Computed values

r2SCAN meta-GGA gives an O atom (bonded to 3 Ga; 3.80 Å from the defect) at an O vacancy holding one H (charge +1; as H on metal; the missing O was bonded to 2 In and 1 Ga; nearest metals In at 2.0 Å, Ga at 2.0 Å, In at 2.1 Å, Ga at 3.0 Å and In at 3.5 Å) in reduced-density amorphous InGaZnO4 (ρ = 5.24 g cm⁻³) (remark: not checked against measurements; a learned potential made the glass; without the cell's charged background, about 0.2 eV higher per unit of positive charge; with the core hole its sign may differ) an initial-state contribution to the O 1s binding energy shift from the average over O atoms in the defect-free film of 0.17 eV and an O 1s binding energy shift in the initial-state approximation, relative to the same atom without the defect of -0.46 eV.

PBEsol on HSE06 geometries gives the model's only O atom bonded to two Al and two Ga in the amorphous Al2O3 in a stack of amorphous Al2O3 on the (-201) surface of β-Ga2O3 (remark: atoms' shifts narrowly missed their lab check; one small model of the interface; the glass has partly ordered; includes this model's interface dipole) an initial-state O 1s binding-energy shift (relative to the mean line inside the β-Ga2O3) of -0.07 eV.